Computed values

compound  symmetry  system  functional  remark  conduction-band effective mass [m0]
BiOF  #166  [1-100], [0001] shear strain component = +1.5%  PBEsol+D3  doubtful  0.57
ordered In0.2Ga0.8P0.4As0.6  #44  -  DFT (PBEsol)  -  0.04
AgPO3  #148  -  DFT (PBEsol)  -  0.39
C3H5N9  P-1  +3% biaxial strain in the (001) plane  HSEsol  -  2.10